{"formula": "a-Al24B21Hf18W37", "xc": "r2SCAN", "remark": "a learned potential made the glass; the density missed its lab check", "mean coordination by solid-angle shells": 11.673, "mean bond length by solid-angle shells [Å]": 2.747}